1. NbFePtPd (I-4m2): PBEsol calculated VBM–CBM gap 0.00 eV
2. HgNO2 (P21/c), at 1.5 GPa: DD-RSH-CAM+SOC calculated VBM–CBM gap 4.29 eV
3. LaInTe (P4/nmm): HISS calculated VBM–CBM gap 0.00 eV
4. Na2TiF6 (P-62m), on the lattice of Na2ZrF6: HSE06 calculated VBM–CBM gap 5.85 eV